crystal & symmetry & theory & result \\
\hline
CuGa$_{2}$AsTe$_{2}$ & I-4m2, tetragonal & r2SCAN+rVV10 & mass density 5.81 g/cm^3; energy above the convex hull of competing phases 17 meV atom⁻¹; cohesive energy 3.37 eV atom⁻¹ \\
ordered Mg$_{0.25}$Zn$_{0.75}$O & Cm, monoclinic & r2SCAN & cell volume per atom 11.8 A^3/atom \\
BiGaO$_{3}$ & Pcca, orthorhombic & r2SCANh & magnetization M 0.00 μB per atom \\
monoclinic indium orthotantalate & - & r2SCAN & magnetization M 0.00 μB per atom \\